orthorhombic zinc tantalate, interstitial O by r²SCAN with HSE06 band edges (remark: further charges may be stable) => unpaired electron count at charge +3 1, unpaired electron count at charge +1 1, unpaired electron count at charge 0 0.00, unpaired electron count at charge -2 0.00
ScSiSe3 (R-3), Se vacancy by r²SCAN+rVV10 with HSE06 band edges => unpaired electron count at charge +2 0.00, unpaired electron count at charge +1 1, unpaired electron count at charge 0 0.00
hexagonal gallium(III) sulfide (P6_1), missing Ga atom, 6a position with (x, y, z) = (0.01, 0.33, 0) by r²SCAN with HSE06 band edges (remark: further charges may be stable) => unpaired electron count at charge +2 1, unpaired electron count at charge +1 0.00, unpaired electron count at charge -1 0.00, unpaired electron count at charge -2 1, unpaired electron count at charge -3 0.00
LaLuO3 (lanthanum lutetium oxide) (Pnma), interstitial Lu by r²SCAN with HSE06 band edges => unpaired electron count at charge +3 0.00, unpaired electron count at charge +2 1, unpaired electron count at charge -1 0.00